First-principles data

An O atom (neighbours Ga at 1.90 Å (which has 4 O), Zn at 1.99 Å (4 O), Zn at 2.19 Å (5 O), In at 2.25 Å (6 O)) in InGaZnO$_4$ (amorphous, quench rate = 3 K/ps) (defect-free, melt-quenched sample 2) was studied in DFT-r2SCAN (remark: not checked against measurements; a learned potential made the glass), where its initial-state O 1s binding-energy shift (relative to its element's mean in the defect-free film) equals 0.52 eV.
An O atom (bonded to 2 In, 1 Ga and 1 Zn; to 1 In, 1 Ga and 1 Zn without the defect; 2.90 Å from the defect) at interstitial H (charge +1; as a hydroxyl; nearest metals In at 2.5 Å, Zn at 2.5 Å, Zn at 2.5 Å, Ga at 2.7 Å and Ga at 3.0 Å) in amorphous 3:1:2 indium-gallium-zinc oxide was studied in DFT-r2SCAN (remark: not checked against measurements; a learned potential made the glass; without the cell's charged background, about 0.2 eV higher per unit of positive charge; with the core hole its sign may differ), where its initial-state O 1s binding-energy shift (relative to its element's mean in the defect-free film) equals -0.27 eV and its initial-state O 1s binding-energy shift (relative to the same atom without the defect) equals 0.16 eV.
Within DFT-r2SCAN, an O atom (bonded to 1 In, 1 Ga and 1 Zn; 3.29 Å from the defect) at an O vacancy holding one H (charge -1; as H on metal; the missing O was bonded to 1 In, 1 Ga and 1 Zn; nearest metals Ga at 1.7 Å, In at 2.1 Å, Zn at 2.5 Å, Ga at 2.9 Å and Ga at 3.1 Å) in amorphous In-Ga-Zn oxide (In:Ga:Zn = 1:2:1) (remark: not checked against measurements; a learned potential made the glass; it may ionize in a larger cell; metals trap two of the electrons, and in HSE06 such forms are almost never as stable as charge +1; without the cell's charged background, about 0.2 eV higher per unit of positive charge; with the core hole its sign may differ) is found to have an initial-state O 1s binding-energy shift (relative to its element's mean in the defect-free film) of -0.31 eV and an initial-state O 1s binding-energy shift (relative to the same atom without the defect) of 0.12 eV.
Within DFT-r2SCAN, an O atom (bonded to 2 In and 2 Zn; 3.27 Å from the defect) at interstitial H (charge -1; as H on metal; nearest metals Zn at 1.6 Å, Ga at 1.8 Å, In at 3.0 Å, Zn at 3.5 Å and In at 3.5 Å) in amorphous 2:1:2 indium-gallium-zinc oxide (remark: not checked against measurements; a learned potential made the glass; usually not the lowest form at this charge; includes a lasting rearrangement of the glass; without the cell's charged background, about 0.2 eV higher per unit of positive charge; with the core hole its sign may differ) is found to have an initial-state O 1s binding-energy shift (relative to its element's mean in the defect-free film) of 0.23 eV and an initial-state O 1s binding-energy shift (relative to the same atom without the defect) of 0.17 eV.